DFT results

Ba3Li (Fm-3m)
functional: PET-OMAD-S (machine-learned potential)
elastic Debye temperature: 88.11 K

InBN₂ (P-4m2)
functional: PBEsol
elastic Debye temperature: 648.8 K

ordered WGe₀.₅Si₀.₅ (P-6m2)
functional: PBEsol
elastic Debye temperature: 403.6 K

HgZnS2 (P3m1)
functional: PBEsol
elastic Debye temperature: 225.3 K